{"compound": "GeSe₂ glass", "system": "reaction Se-Se + CH3OH → Se-OCH3 + H-Se of one molecule with one Se-Se bond, at one 2.38 Å bond picked for a low transition state, with the attacked Se bonded to 1 Ge and 1 Se, and the leaving Se to 1 Ge and 1 Se at an angle of 96° to the bond, in the product", "method": "r2SCAN+rVV10", "remark": "a learned potential made the glass", "distance from the attacked Se to the leaving Se [Å]": 3.23, "distance from the attacked Se to the molecule's O [Å]": 1.83, "distance from the molecule's O to the transferred H [Å]": 5.37, "distance from the leaving Se to the transferred H [Å]": 1.49}